First-principles data

Within PBEsol, Ir3Co11 [P-6m2] is found to have a formation energy of 0.1 eV/atom.
Within SCAN, HfZrMoGe2 [Cmmm] (remark: doubtful: it includes the strain energy of another functional's geometry) is found to have a formation energy of -0.7 eV/atom.
ordered Cd0.4Hg0.6Se0.4Te0.2S0.4 [Pm] was studied in PET-OMat-S (machine-learned potential), where its formation energy equals -0.3 eV/atom.
SrMg5Se2S4 [C2] was studied in r2SCAN, where its formation energy equals -1.7 eV/atom.
Within PBEsol, ordered Hg0.4Zn0.6S0.8Se0.2 [Cm] is found to have a formation energy of -0.5 eV/atom.
WMoC [Pca21] was studied in PET-MAD-S 1.6 (machine-learned potential), where its formation energy equals -0.1 eV/atom.
Sc2Mn3Zn3Cd [Cm] was studied in SevenNet-0 (machine-learned potential), where its formation energy equals -0.2 eV/atom.
Within mBEEF, CdHg2Se3 [Cc] (remark: doubtful: it includes the strain energy of another functional's geometry) is found to have a formation energy of -0.4 eV/atom.
Sr4IrAu [P4/mmm] was studied in HSE06 (remark: doubtful: it includes the strain energy of another functional's geometry), where its formation energy equals -0.3 eV/atom.
Within PET-OMat-S (machine-learned potential), ordered Hf0.5Zr0.5TiPd [I4/mmm] is found to have a formation energy of -0.5 eV/atom.
Within r2SCAN, La2SnGe2 [P4/mbm] is found to have a formation energy of -0.9 eV/atom.
Within PBEsol, Rb3TiCl6 [R-3] is found to have a formation energy of -1.9 eV/atom.
ordered Hf1.5Zr0.5TiNi [I4mm] was studied in MS1 (remark: doubtful: it includes the strain energy of another functional's geometry), where its formation energy equals -0.2 eV/atom.
A sheet of RuI3 [R-3] (1 layer) was studied in r2SCAN+rVV10, where its formation energy equals -0.4 eV/atom.
Within MACE-MPA-0 (machine-learned potential), CaBe2P2 [P-3m1] is found to have a formation energy of -0.8 eV/atom.
Pd5CuIn4 [P4/mmm] was studied in PET-MAD-S 1.6 (machine-learned potential), where its formation energy equals -0.5 eV/atom.
Rh2In2Sn [P4/mbm] was studied in PBEsol, where its formation energy equals -0.3 eV/atom.
Within r2SCAN, Ni18Al4GaSi [I4/mmm] is found to have a formation energy of -0.4 eV/atom.
CuNiAl4Ru4 [P4/m] was studied in MS-PBEl, where its formation energy equals -0.5 eV/atom.
Within r2SCAN, Mn2Fe5Ni7 [P4/mmm] (remark: doubtful: it includes the strain energy of another functional's geometry) is found to have a formation energy of -0.1 eV/atom.
Within r2SCAN, gamma2-Mn5Al8 [R3m] is found to have a formation energy of -0.2 eV/atom. Experiment gives Mn5Al8 (R3m) a formation enthalpy of -40.8 kcal/mol (298 K).
LaYCu2Si2 [P-3m1] was studied in PBEsol, where its formation energy equals -0.7 eV/atom.
Fr2Tl3I5 [C2/m] was studied in HSE06, where its formation energy equals -1.1 eV/atom.
Ba2Ag6As5 [I4/mmm] was studied in r2SCAN, where its formation energy equals -0.4 eV/atom.
An isolated sheet of Si2Te3 [P-31m] (1 layer) was studied in r2SCAN (remark: doubtful: it includes the strain energy of another functional's geometry), where its formation energy equals 0.0 eV/atom.
Sc3Ru2Au [P4/mmm] was studied in LDA (remark: doubtful: it includes the strain energy of another functional's geometry), where its formation energy equals -0.7 eV/atom.
An isolated sheet of NbSn2S6 [C2/m] (1 layer) was studied in r2SCAN+D3(BJ), where its formation energy equals -0.7 eV/atom.
TlIn3Cu2Cl4Br4 [Amm2] was studied in r2SCAN (remark: doubtful: it includes the strain energy of another functional's geometry), where its formation energy equals -0.8 eV/atom.
Ag2Al6AsP3Te4 [Fmm2] was studied in LDA (remark: doubtful: it includes the strain energy of another functional's geometry), where its formation energy equals -0.4 eV/atom.
Mg2LaCd3 [Amm2] was studied in PBEsol, where its formation energy equals -0.2 eV/atom.
NbPd2 [Immm] was studied in PBEsol, where its formation energy equals -0.5 eV/atom.
Cd3Hg2STe4 [R3m] was studied in LDA (remark: doubtful: it includes the strain energy of another functional's geometry), where its formation energy equals -0.3 eV/atom.